Simulation summary

orthorhombic ZnAg$_2$Au$_3$ [Cmmm], uniaxially strained by -1.5% along [100], zero transverse strain by GGA-PBEsol → density of states within about 0.4 eV of the Fermi level 0.273 states/eV per atom, energy relative to the unstrained cell 2.017 meV/atom, uniaxial stress, positive in tension -2.611 GPa
monoclinic LaY$_3$Ge$_2$Mo$_2$O$_{16}$ [C2] by r²SCAN → shortest distance from Ge to its first shell of neighbours 1.773 Å, longest distance from Ge to its first shell of neighbours 1.794 Å
tetragonal Sn$_3$Pd$_{12}$Cr [P4/mmm] by PBEsol+DMFT → largest lasting moment of a d shell in the paramagnet 4.065 μB, largest instantaneous moment of a d shell 4.202 μB
orthorhombic ordered Cd$_{0.5}$Mg$_{0.5}$Se [Pmmn], in the PbMgSe$_2$ lattice by r2SCAN+rVV10 → reflectance at 589 nm 28.16 %, refractive index at 589 nm 3.164, refractive index at 193 nm 1.995, extinction coefficient at 193 nm 1.572
GeSeTe, nanosheet by r2SCAN+rVV10 → density of states within about 0.2 eV of the Fermi level 0.527 states/eV per atom
monoclinic MnAgTe$_2$ [Cm] by GGA-PBEsol → net moment 0.00 μB per atom
PtPd2In [P4/mmm] by r²SCAN → bulk modulus 181 GPa
hexagonal CeBr$_3$ [P6$_3$/m] by GGA-PBEsol → lattice constant a 7.965 Å, lattice constant c 4.288 Å, density 5.354 g/cm³, mean distance to the nearest neighbour 3.008 Å [measured: a = 7.95, c = 4.44 Å (Y(OH)3 type), density = 5.1 g/cm³ (single crystal)]
trigonal Pd$_2$SmLiP$_2$ [P$\bar{3}$m1], uniaxial [1$\bar{1}$00] strain of -1.2% by GGA-PBEsol → density of states within about 0.2 eV of the Fermi level 1.670 states/eV per atom, spin polarisation near the Fermi level 71.12 %, largest spin moment on one atom 5.311 μB, energy relative to the unstrained cell 0.942 meV/atom, uniaxial stress, positive in tension -1.490 GPa
monoclinic Pt$_3$CoCa$_2$ [C2/m] by r²SCAN → transverse speed of sound in a polycrystal 2.256 km/s, elastic Debye temperature 286.4 K
rhombohedral ZrTeBrI [R3m] by rVV10 → calculated band gap 0.41 eV
orthorhombic ordered Sn$_{0.5}$Ge$_{0.5}$GaP$_2$ [Fmm2], in the SnIn$_2$GeP$_4$ lattice by HSE → calculated band gap 0.00 eV